Calculated properties

* amorphous In-Ga oxide (In:Ga = 1:2), O atom (bonded to 1 In and 2 Ga; 3.76 Å from the defect) at an O vacancy (charge 0; the missing O was bonded to 1 In and 2 Ga; nearest metals Ga at 1.6 Å, Ga at 1.8 Å, In at 2.2 Å, Ga at 3.2 Å and Ga at 3.5 Å): LAK on r2SCAN geometries (remark: such values missed their lab check; a learned potential made the glass) nuclear quadrupole coupling constant C_Q of ¹⁷O -4.69 MHz
* amorphous multicomponent oxide with In, Ga and Zn cations in a mole ratio of 1:3:2, O atom (bonded to 1 In, 1 Ga and 1 Zn at 1.83 to 2.07 Å), pristine structure from quench run 5: r2SCAN with semicore states (remark: such values missed their lab check; a learned potential made the glass) nuclear quadrupole coupling constant C_Q of ¹⁷O 5.22 MHz
* amorphous multicomponent oxide with In, Ga and Zn cations in a mole ratio of 4:1:1, O atom (bonded to 3 In and 1 Zn; 3.89 Å from the defect) at interstitial H (charge -1; as H on metal; nearest metals In at 1.8 Å, In at 2.0 Å, In at 2.9 Å, In at 3.0 Å and Ga at 3.0 Å): LAK on r2SCAN geometries (remark: such values missed their lab check; a learned potential made the glass; usually not the lowest form at this charge) nuclear quadrupole coupling constant C_Q of ¹⁷O 1.70 MHz
* amorphous ternary oxide containing indium and zinc in a mole ratio of 1 to 3, O atom (neighbours Zn at 2.08 Å (which has 4 O), Zn at 2.14 Å (4 O), In at 2.14 Å (5 O), Zn at 2.18 Å (5 O), In at 2.21 Å (4 O); 2.56 Å from the defect) at an O vacancy holding one H (charge +1; as H on metal; the missing O was bonded to 2 In and 2 Zn; nearest metals Zn at 1.8 Å, In at 2.2 Å, In at 2.4 Å, Zn at 2.6 Å and Zn at 3.0 Å): HSE06 on r2SCAN geometries (remark: such values missed their lab check; a learned potential made the glass) nuclear quadrupole coupling constant C_Q of ¹⁷O 1.16 MHz, electric-field-gradient (EFG) asymmetry η 0.78
* amorphous In-Ga oxide (In:Ga = 1:1), O atom (bonded to 1 In and 2 Ga at 1.81 to 2.12 Å) (the higher in coupling of 2 such), defect-free, quenched sample 4: LAK on r2SCAN geometries (remark: such values missed their lab check; a learned potential made the glass) nuclear quadrupole coupling constant C_Q of ¹⁷O 6.07 MHz
* amorphous multicomponent oxide with In, Ga and Zn cations in a mole ratio of 2:1:1, O atom (bonded to 3 In; 3.59 Å from the defect) at an O vacancy (charge 0; the missing O was bonded to 3 In and 1 Zn; nearest metals Zn at 1.8 Å, In at 1.9 Å, In at 2.1 Å, In at 2.2 Å and In at 3.6 Å): r²SCAN (remark: such values missed their lab check; a learned potential made the glass; includes a lasting rearrangement of the glass) nuclear quadrupole coupling constant C_Q of ¹⁷O 3.69 MHz, electric-field-gradient (EFG) asymmetry η 0.55
* amorphous phase of InGaZnO4 (3 K/ps quench), O atom (bonded to 2 In and 1 Ga; 3.68 Å from the defect) at interstitial H (charge -1; as a hydroxyl; nearest metals Ga at 2.4 Å, In at 2.7 Å, Ga at 2.7 Å, In at 2.9 Å and Ga at 3.2 Å): LAK on r2SCAN geometries (remark: such values missed their lab check; a learned potential made the glass; it may ionize in a larger cell; metals trap two of the electrons, and in HSE06 such forms are almost never as stable as charge +1) nuclear quadrupole coupling constant C_Q of ¹⁷O 4.32 MHz
* amorphous multicomponent oxide with In, Ga and Zn cations in a mole ratio of 1:2:1, O atom (bonded to 2 Ga and 1 Zn; to 1 In, 2 Ga and 1 Zn without the defect; 3.04 Å from the defect) at interstitial H (charge -1; as H on metal; nearest metals Zn at 1.6 Å, In at 1.9 Å, Ga at 2.8 Å, In at 2.9 Å and In at 2.9 Å): HSE06 on r2SCAN geometries (remark: such values missed their lab check; a learned potential made the glass; usually not the lowest form at this charge) nuclear quadrupole coupling constant C_Q of ¹⁷O 4.63 MHz
* amorphous In-Ga-Zn oxide (In:Ga:Zn = 2:2:1), O atom (bonded to 1 In, 2 Ga and 1 Zn at 1.85 to 2.37 Å), defect-free, quenched sample 7: r²SCAN (remark: such values missed their lab check; a learned potential made the glass; the sign means little, as η is near 1) nuclear quadrupole coupling constant C_Q of ¹⁷O 3.46 MHz, electric-field-gradient (EFG) asymmetry η 0.95
* amorphous multicomponent oxide with In, Ga and Zn cations in a mole ratio of 5:1:6, O atom (bonded to 3 In and 1 Zn at 2.07 to 2.22 Å), pristine structure from quench run 3: LAK on r2SCAN geometries (remark: such values missed their lab check; a learned potential made the glass) nuclear quadrupole coupling constant C_Q of ¹⁷O 2.87 MHz
* amorphous In-Ga-Zn oxide (In:Ga:Zn = 4:2:3), O atom (bonded to 2 In, 1 Ga and 1 Zn; to 2 In and 1 Zn without the defect; 2.73 Å from the defect) at an O vacancy holding one H (charge +1; as H on metal; the missing O was bonded to 1 In, 1 Ga and 1 Zn; nearest metals Ga at 2.0 Å, Zn at 2.0 Å, In at 2.2 Å, In at 3.2 Å and In at 3.3 Å): r²SCAN (remark: such values missed their lab check; a learned potential made the glass; includes a lasting rearrangement of the glass) nuclear quadrupole coupling constant C_Q of ¹⁷O 3.48 MHz, electric-field-gradient (EFG) asymmetry η 0.63
* amorphous multicomponent oxide with In, Ga and Zn cations in a mole ratio of 3:1:2, O atom (bonded to 3 In and 1 Zn; 3.29 Å from the defect) at interstitial H (charge +1; as a hydroxyl; nearest metals Zn at 2.5 Å, In at 2.5 Å, Zn at 2.7 Å, In at 2.8 Å and Ga at 3.5 Å): r²SCAN (remark: such values missed their lab check; a learned potential made the glass; includes a lasting rearrangement of the glass) nuclear quadrupole coupling constant C_Q of ¹⁷O 2.87 MHz, electric-field-gradient (EFG) asymmetry η 0.37
* amorphous ternary oxide containing indium and zinc in a mole ratio of 5 to 1, O atom (bonded to 4 In; 2.85 Å from the defect) at an O vacancy (charge 0; the missing O was bonded to 3 In and 1 Zn; nearest metals In at 1.8 Å, Zn at 2.4 Å, In at 2.6 Å, In at 2.7 Å and In at 3.0 Å): r²SCAN (remark: such values missed their lab check; a learned potential made the glass; it may ionize in a larger cell) nuclear quadrupole coupling constant C_Q of ¹⁷O -0.64 MHz, electric-field-gradient (EFG) asymmetry η 0.58
* amorphous ternary oxide containing gallium and zinc in a mole ratio of 1 to 2, O atom (bonded to 1 Ga and 2 Zn at 1.92 to 1.94 Å), pristine structure from quench run 2: r2SCAN with semicore states (remark: such values missed their lab check; a learned potential made the glass) nuclear quadrupole coupling constant C_Q of ¹⁷O 5.03 MHz
* amorphous multicomponent oxide with In, Ga and Zn cations in a mole ratio of 1:1:2, O atom (bonded to 3 In and 1 Zn; 3.21 Å from the defect) at an O vacancy holding two H (charge 0; as two H on metals; the missing O was bonded to 3 In and 1 Zn; nearest metals In at 2.1 Å, Zn at 2.3 Å, In at 2.5 Å, In at 2.6 Å and Zn at 3.4 Å): r²SCAN (remark: such values missed their lab check; a learned potential made the glass; includes a lasting rearrangement of the glass) nuclear quadrupole coupling constant C_Q of ¹⁷O 1.92 MHz, electric-field-gradient (EFG) asymmetry η 0.45
* amorphous ternary oxide containing gallium and zinc in a mole ratio of 2 to 1, O atom (bonded to 1 Ga and 2 Zn; 2.70 Å from the defect) at interstitial H (charge -1; as H on metal; nearest metals Zn at 1.6 Å, Zn at 1.7 Å, Zn at 2.4 Å, Zn at 2.8 Å and Ga at 3.5 Å): r²SCAN (remark: such values missed their lab check; a learned potential made the glass; usually not the lowest form at this charge; includes a lasting rearrangement of the glass; the sign means little, as η is near 1) nuclear quadrupole coupling constant C_Q of ¹⁷O -3.49 MHz, electric-field-gradient (EFG) asymmetry η 0.94